Calculated properties

According to r2SCAN, a Ga atom (bonded to 4 O at 1.78 to 1.92 Å) in reduced-density amorphous InGaZnO4 (ρ = 5.53 g cm⁻³) (defect-free, quenched sample 4) (remark: such values missed their lab check; a learned potential made the glass) has a quadrupole coupling C_Q of ⁷¹Ga of -26.6 MHz and a field-gradient asymmetry η of 0.85.